Calculated properties

## Pb2ZrSnSe6 (space group Cm)
r2SCAN meta-GGA results
Se-site bond length averaged over the 2 nearest neighbours: 2.736 Å